## Ba2 O6 Ti1 Zr1 [Amm2], +3% biaxial strain parallel to (001)
PBEsol results
effective mass of electrons: 1.53 m₀

## Ga1 In1 Sc2 Se6 [R3]
rVV10 results
remark: doubtful: the gap is so narrow that the bands may be inverted
effective mass of electrons: 0.44 m₀